{"compound": "RuCo5", "space_group": "C2/m", "system": "-3% biaxial strain in the (100) plane", "method": "DFT-r2SCAN", "D(E) averaged from about 0.2 eV below to about 0.2 eV above E_F [states/eV per atom]": 0.844, "spin polarization near E_F [%]": -56.42, "maximum local spin moment [μ_B]": 1.892}